Simulation summary

DFT-PBEsol run on Al2O3 (Pna21) finished: CBM effective mass = 0.37 m0
DFT-PBEsol run on Li2CdZnF6 (No. 146), (11-20) plane strained biaxially by -1% finished: CBM effective mass = 0.53 m0
DFT-PBEsol run on Pb3S2Se (No. 139), +2.4% biaxial (001) strain at constant perpendicular cell length finished: CBM effective mass = 0.15 m0
SCAN run on SnF4 (I4/mmm), -0.8% biaxial strain in the (001) plane finished: CBM effective mass = 0.56 m0
r²SCAN+D3(BJ)-ATM run on Ga4ScAlN6 (No. 8), -2.4% axial strain in the [001] direction finished: CBM effective mass = 0.24 m0
PBEsol+D3(BJ) run on SrGa2Se4 (strontium selenogallate) (No. 66) finished: CBM effective mass = 0.36 m0
DFT-PBE run on YAl2N3 (No. 36), +2% axial strain in the [010] direction finished: CBM effective mass = 0.60 m0
DFT-PBE run on CdSiO3 (cadmium metasilicate) (No. 12), (100) plane strained biaxially by -3% finished: CBM effective mass = 0.39 m0
revTPSS run on Sr3SnZr2O9 (Cmmm), at 12 GPa finished: CBM effective mass = 0.82 m0
DFT-PBEsol run on Na3Li2F5 (No. 166), +3% axial strain in the [0001] direction finished: CBM effective mass = 0.67 m0
DFT-PBEsol run on ZrSiO4 (P21212), on the lattice of GeSiO4 finished: CBM effective mass = 0.87 m0
DFT-PBE run on GeSi13 (R3m) finished: CBM effective mass = 0.27 m0
DFT (LDA) run on AlB3N4 (No. 44), at p = 0.5 GPa (remark: doubtful) finished: CBM effective mass = 0.65 m0
r²SCAN+rVV10 run on PbGe3Se4 (No. 6), (001) plane strained biaxially by +1.5% (remark: doubtful) finished: CBM effective mass = 0.51 m0
DFT-PBEsol run on Sr2HfSnO6 (No. 123), at p = 10 GPa finished: CBM effective mass = 0.33 m0
DFT (LDA) run on Ga3AlO6 (Cm), -0.5% biaxial strain in the (001) plane finished: CBM effective mass = 0.28 m0
PBE+D3 run on Mg6SeTe5 (No. 8) finished: CBM effective mass = 0.18 m0
DFT (LDA) run on LuZn3PAs2 (P-6m2) finished: CBM effective mass = 0.09 m0
DFT-PBEsol run on Sc2InAlO6 (No. 187), same cell size and shape as Sc2GaAlO6 finished: CBM effective mass = 0.63 m0
DFT-PBEsol run on WSSe, 2D slab finished: CBM effective mass = 0.47 m0
mBJ run on SnWO5 (C2) finished: CBM effective mass = 1.69 m0
DFT-r2SCAN run on LaZrNO2 (No. 51) finished: CBM effective mass = 0.55 m0
PBE+D3 run on hexagonal lithium antimonide finished: CBM effective mass = 0.26 m0
PBE+D3(BJ) run on Al4TeSe2S (No. 156) finished: CBM effective mass = 0.68 m0